Simulation summary

With DFT-r2SCAN, we obtain for vacancy-mediated migration of cadmium in Ni2Si (dinickel silicide) in #62 (Ni-substitutional, in a pair with V_Ni, axes chosen so that c > a > b) (remark: not checked against measurements; activation energies built on it missed their lab check) an activation energy for migration in the [100] direction of 1.44 eV, an upper-bound migration barrier for diffusion in the (001) plane of 1.46 eV, an upper limit on the migration energy for diffusion in all three dimensions of 1.82 eV and a peak energy of the highest impurity–vacancy exchange step, measured from the most strongly bound impurity–vacancy pair of 1.12 eV.
Calculations on a Ga atom (bonded to 4 O; 3.66 Å from the defect) at an O vacancy holding two H (charge +2; as one H on metal and a hydroxyl; the missing O was bonded to 2 Ga and 1 Zn; nearest metals Ga at 1.7 Å, Ga at 1.9 Å, Zn at 2.3 Å, Zn at 2.7 Å and Ga at 3.4 Å) in amorphous GaZnO_x (Ga/Zn = 1/1) with DFT-r2SCAN (remark: such values missed their lab check; a learned potential made the glass) yield a nuclear quadrupole coupling constant C_Q of ⁷¹Ga of 4.9 MHz and an EFG asymmetry parameter η of 0.26.